Simulation summary

* MgGe2TiTe5 (P3m1), shear strain of +2.25% between the [1-100] and [0001] directions: rev-vdW-DF2 mean distance to the closest neighbouring atom 2.807 Å, shortest Ge–neighbor distance in the first coordination shell 2.824 Å, maximum first-shell Ge–neighbour separation r_max 3.196 Å
* WTiO4 (P-421m), ε_biax = +4.5% in the (001) plane: MS2 (remark: doubtful: the average over energy may be far from the value at the Fermi level itself, and can even change the other way) average DOS within approximately ±0.4 eV of the Fermi level 0.407 states/eV per atom
* ScBiO3 (Cc), -3.6% biaxial strain in the (100) plane, other dimensions held: GGA-PBE calculated minimum direct band gap 2.467 eV
* Eu3B2Se6 (C2/c): PBE+U E_form -1.41 eV/atom
* LN (C2/m): GGA-PBEsol energy per atom referenced to the R3c structure 49.48 meV/atom
* CdSn3O4 (Cm): rev-vdW-DF2 average of the 5 shortest interatomic distances from the Cd site 2.429 Å
* Ge2Al2Se5 (P-3m1): r2SCAN+rVV10 (remark: doubtful: it includes the strain energy of another functional's geometry) E_form -0.56 eV/atom
* Mn2CoAu (P4/mmm), shear strain of +5.4% between the [110] and [001] directions: CHGNet 0.3.0 (machine-learned potential) (remark: not the ground state) E_strain 4.749 meV/atom, shear component of the stress tensor 2.014 GPa
* Zn4SeS3 (P-43m): SevenNet-0+D3(BJ) (machine-learned potential) V/N 20.3 Å³ per atom
* HfTiV4H8 (I-4), at 4 GPa: GGA-PBE V/N 7.7 Å³ per atom
* BAlAs2 (P-4m2): PET-MAD-S 1.6 (machine-learned potential) elastic constant C44 80.75 GPa
* Li2FeF4 (P4122): PBE+U maximum site-projected spin moment 3.780 Bohr magnetons
* GeTiO4 (Cmmm): GW (G0W0@PBEsol) calculated minimum direct band gap 2.809 eV
* Al3GaS6 (R3): GGA-PBE lowest optical-branch frequency at the BZ center (negative for an imaginary mode) 108.6 cm-1, ε∞ (isotropic average) 8.027, static refractive index n(0) averaged over directions 2.833, ne − no 0.041
* RbYCr2O6 (P4/mmm), FM: GGA-PBE magnetization M 0.40 μB per atom
* TaN (P63/mmc): r2SCAN+rVV10 E_form -1.16 eV/atom [experimental value: TaN (phase not stated): formation enthalpy = -252.3 kJ/mol (298 K)]
* SnGe2Si3N8 (C2): mBJ (remark: doubtful) orientationally averaged effective hole mass (harmonic average) 1.570 m_0
* ScSn3Si4 (Pm-3m), ε_biax = -0.75% in the (001) plane: GGA-PBEsol average DOS within approximately ±0.2 eV of the Fermi level 0.587 states/eV per atom, E_strain 1.367 meV/atom, average in-plane normal stress (+ tensile, − compressive) -1.397 GPa
* WMoO6 (Pmma): PET-OMat-S (machine-learned potential) (remark: without LO-TO splitting) ω_max(Γ) 994 cm-1
* MnFeCoNi5 (Pmm2): GGA-PBEsol V/N 10.7 Å³ per atom
* Ba2SnPbO6 (Fm-3m), (001)-plane biaxial strain: +2%, cell clamped out of plane: GGA-PBE mean distance to the closest neighbouring atom 2.299 Å, shortest Ba–neighbor distance in the first coordination shell 3.046 Å, maximum first-shell Ba–neighbour separation r_max 3.075 Å
* BST50 (P4mm): GGA-PBE calculated Eg 1.88 eV [experimental value: Ba0.5Sr0.5TiO3 (alloy, Pm-3m): optical gap = 3.96 eV (film)]
* Si2CO6 (C2), +2.4% uniaxial strain along [010]: DFT-LDA maximum first-shell Si–neighbour separation r_max 1.640 Å, mean transverse strain ε_trans -0.655 %
* GaAlAsSb (P3m1): PW91 E_form -0.24 eV/atom